W at the Ga position in hexagonal gallium mononitride (charge +2, spin 1/2, about Cs symmetry, nucleus: Ga with 4 N at 1.92 to 2.00 Å, 3.27 Å from the atom with the most spin, mean of 2 alike) was studied in r²SCAN on HSE06 geometries, where its ⁶⁹Ga quadrupole coupling constant equals 23.6 MHz and its local spin population from Voronoi analysis equals 0.016 electrons.